Simulation summary

According to GW (G0W0@PBE), SSeSn2 (P21/m, #11) has a theoretical direct gap E_g,dir of 1.079 eV.